DFT results

1. HfBe2 (space group P6/mmm), Vac(Hf)⁰ center, periodic cell with 36 atoms: r2SCAN density of electronic states g(E) within roughly 0.4 eV on either side of the Fermi level 0.503 states/eV per atom
2. Au2Nb3 (space group I4/mmm), Zn(Au) center, 1/10 substitution: r²SCAN+D3(BJ)-ATM+SOC density of electronic states g(E) within roughly 0.4 eV on either side of the Fermi level 0.591 states/eV per atom
3. GaCu2Ti3 (space group P4/mmm): HSE06 density of electronic states g(E) within roughly 0.4 eV on either side of the Fermi level 0.745 states/eV per atom
4. GaTi6C (space group R-3), P(C) center, 1/4 substitution: HSE06 density of electronic states g(E) within roughly 0.4 eV on either side of the Fermi level 0.609 states/eV per atom
5. Zr4Mg3 (space group P6_3/m), Sn(Mg) center, 1/12 substitution: optB88-vdW density of electronic states g(E) within roughly 0.4 eV on either side of the Fermi level 0.866 states/eV per atom
6. Zn4Mg (space group C2/m), Ga(Zn) center (site 1 of 2), 1/24 substitution: LDA (remark: doubtful) density of electronic states g(E) within roughly 0.4 eV on either side of the Fermi level 0.296 states/eV per atom
7. Bi4Y5Se (space group I4/m), Vac(Y)⁰ center (next to 5 Bi and 1 Se), periodic cell with 30 atoms: PBEsol density of electronic states g(E) within roughly 0.4 eV on either side of the Fermi level 0.255 states/eV per atom
8. AlRu6Ti5 (space group Immm): HISS (remark: doubtful: the average over energy may be far from the value at the Fermi level itself, and can even change the other way) density of electronic states g(E) within roughly 0.4 eV on either side of the Fermi level 0.231 states/eV per atom
9. Ta2CoAl3 (space group R-3m), neutral Co vacancy, 24-atom cell: HISS+SOC (remark: doubtful: the run may have ended in a false, metastable or unconverged electronic or spin state) density of electronic states g(E) within roughly 0.4 eV on either side of the Fermi level 0.261 states/eV per atom
10. Zr2S (space group P6_3/mmc), Vac(Zr)⁰ center, periodic cell with 24 atoms: LDA density of electronic states g(E) within roughly 0.4 eV on either side of the Fermi level 0.749 states/eV per atom
11. FeCoAs4 (space group P2/m), neutral As vacancy (next to 1 As, 2 Co and 1 Fe), 24-atom cell: r2SCAN (remark: doubtful: the average over energy may be far from the value at the Fermi level itself, and can even change the other way) density of electronic states g(E) within roughly 0.4 eV on either side of the Fermi level 0.355 states/eV per atom
12. PdScMg2 (space group Cmcm), Ta(Sc) center, 1/6 substitution: MS-PBEl density of electronic states g(E) within roughly 0.4 eV on either side of the Fermi level 0.660 states/eV per atom
13. Al2ZnPd4La (space group R-3m), Zn(Al)⁰ center, periodic cell with 32 atoms: vdW-DF-C09 density of electronic states g(E) within roughly 0.4 eV on either side of the Fermi level 0.474 states/eV per atom
14. B3N2As (space group P3m1), Vac(B)⁰ center (site 3 of 6), periodic cell with 48 atoms: GFN1-xTB (tight binding) density of electronic states g(E) within roughly 0.4 eV on either side of the Fermi level 0.040 states/eV per atom
15. L21 AlCo2Zr: vdW-DF-C09 (remark: doubtful: the smearing may have much effect on the result) density of electronic states g(E) within roughly 0.4 eV on either side of the Fermi level 0.718 states/eV per atom, spin polarization near the Fermi level 14.91 %, largest local magnetic moment (spin contribution) 0.350 μ_B
16. Nb8CN3 (space group P-3m1), Cl(N) center (site 2 of 2), 1/12 substitution: HSE06 density of electronic states g(E) within roughly 0.4 eV on either side of the Fermi level 0.356 states/eV per atom
17. Nb5HfC3N3 (space group P3m1), Zr(Hf) center, 1/4 substitution: N12 density of electronic states g(E) within roughly 0.4 eV on either side of the Fermi level 0.344 states/eV per atom
18. γ-Nb5Si3, W(Si) center, 16.7% W doping: r²SCAN+SOC density of electronic states g(E) within roughly 0.4 eV on either side of the Fermi level 0.711 states/eV per atom
19. HfZr3N4 (space group C2/m): PBEsol density of electronic states g(E) within roughly 0.4 eV on either side of the Fermi level 0.315 states/eV per atom
20. Ti3Si (space group Cmcm), Bi(Si) center, 1/8 substitution: LDA (remark: doubtful: the cells may differ in a second way, such as a distortion that only some of them made, so their differences needn't come from the stated change) density of electronic states g(E) within roughly 0.4 eV on either side of the Fermi level 1.122 states/eV per atom
21. CuRbFCl2 (space group I4/mcm), Br(F) center, 1/6 substitution: rMS-RPBEl density of electronic states g(E) within roughly 0.4 eV on either side of the Fermi level 0.201 states/eV per atom
22. In2Pt3 (space group P6_3/mmc), Tl(In) center (site 2 of 3), 1/16 substitution: HISS (remark: doubtful) density of electronic states g(E) within roughly 0.4 eV on either side of the Fermi level 0.144 states/eV per atom
23. ZnWNb6 (space group I4/mmm): rev-vdW-DF2 density of electronic states g(E) within roughly 0.4 eV on either side of the Fermi level 1.001 states/eV per atom
24. HfTa4VC4 (space group P2/m), B substituting for C (next to 2 Hf, 3 Ta and 1 V), 1 in 16: HISS density of electronic states g(E) within roughly 0.4 eV on either side of the Fermi level 0.230 states/eV per atom